First-principles data

According to HSE06, Cu3AgCd2Si2S8 in C2, #5 has a cell volume per atom of 20 A^3/atom.
At the HSE06 level, ordered Cd0.4Zn0.6S0.4Te0.6 in R3m, #160 (biaxially strained by -2% in the (0001) plane) shows a cell volume per atom of 27 A^3/atom.